First-principles data

formula	space group	theory	formation energy [eV per atom]	measured
rhombohedral As<sub>2</sub>MgPb<sub>2</sub>	R-3m, No. 166	r²SCAN+rVV10	-0.28	-
monoclinic RbSSbSe	Cc, No. 9	r²SCAN+rVV10	-0.82	-
tetragonal BaMnSi	P4/nmm, No. 129	r²SCAN+rVV10	-0.43	-
tetragonal CuNbZr<sub>2</sub>	P4/mmm, No. 123	r2SCAN	-0.01	-
cubic AuBaH<sub>3</sub>	Pm-3m, No. 221	r2SCAN	-0.38	-
SrZnSb2	I4/mmm	r²SCAN+rVV10	-0.69	-
cubic IrSbTi<sub>6</sub>	Pm-3, No. 200	r2SCAN	-0.51	-
LiMgPd2	Fm-3m	r2SCAN	-0.59	-
NaSbBr2F2	P-1	r2SCAN	-1.85	-
NaPtP	P-6m2	PBEsol	-0.49	-
tetragonal NbO<sub>2</sub>	I4<sub>1</sub>/amd, No. 141	r2SCAN	-2.72	NbO2 (I41/a): formation enthalpy -795 kJ/mol (298 K)
orthorhombic MgBCH	Pmn2<sub>1</sub>, No. 31	r2SCAN	-0.23	-